PET-OMat-S (machine-learned potential) gives ZrMo (Pm-3m) an E_f of 0.08 eV/atom.
DFT-PBEsol predicts that carborundum (P-6m2) has an E_f of 0.96 eV/atom. In the lab, SiC (cubic, beta, F-43m) shows a formation enthalpy of -0.338 eV/atom (298.15 K).
MACE-MPA-0 (machine-learned potential) gives HfTaNbN3 (I4mm) an E_f of -1.28 eV/atom.
DFT-PBE gives HgZn2S2Te (P3m1) an E_f of -0.43 eV/atom.
PET-OMAD-S (machine-learned potential) gives Ti2HfCN2 (I4/mmm) an E_f of -1.60 eV/atom.
DFT-PBE predicts that Zr3TiN4 (Pm-3m) has an E_f of -1.76 eV/atom.
DFT-PBEsol predicts that Ba2MgWS6 (Fm-3m) has an E_f of -1.30 eV/atom.
DFT-PBEsol gives AgAl3 (P4/mmm) an E_f of -0.03 eV/atom.
DFT-PBE predicts that AgCuAl (F-43m) has an E_f of 0.09 eV/atom.
DFT-r2SCAN predicts that fluorite-type PtIn2 has an E_f of -0.61 eV/atom.
DFT-PBEsol predicts that CuZnO2 (I-42d) has an E_f of -0.92 eV/atom.
DFT-PBE predicts that Cs3RbBr4 (Pm-3m) has an E_f of -1.86 eV/atom.